Computed values

Within HSE06@PBE, Li8PbO6 (R-3, #148) (under +6.75% shear between [1-100] and [0001]) is found to have a theoretical E_g of 3.99 eV. ordered MoS0.5Se1.5 (P3m1, #156) was studied in GW (G₀W₀@PBE) (remark: doubtful), where its theoretical E_g equals 2.06 eV. Within HSEsol, CuPt-type In0.5Ga0.5As is found to have a theoretical E_g of 0.15 eV. In experiments on In0.5Ga0.5As (alloy, F-43m), the band gap is 0.72 eV (polycrystal, 300 K, direct, n = 5e16 to 2.5e18 cm-3, photoconductivity). V2MoS6 (P42/mnm, #136) (pressure: 15 GPa) was studied in r²SCAN, where its theoretical E_g equals 0.00 eV.